Computed values

According to r2SCAN+rVV10, InMe3 adsorbed on fluorinated monoclinic HfO2(-111), with 18.3 F per nm² (non-dissociative adsorption, θ = 0.76 nm⁻²) (remark: partly dissociated, with a bond stretched by over 18%; the surface is metastable, as it has a lower form; at best metastable, as a reacted form is lower in r2SCAN+rVV10; a bond of the surface opens) has a d_min(C_ads-Hf_surf) of 2.29 Å, a d_min(In_ads-F_surf) of 2.27 Å and a largest change in In-C bond length on adsorption of 0.556 Å.